compound  space group  method  remark  alloy formation enthalpy from the Fm-3m parent compounds Li2S and Li2Te [meV per atom]
cubic Li8TeS3  #221  r2SCAN  doubtful: it includes the strain energy of another functional's geometry  37.88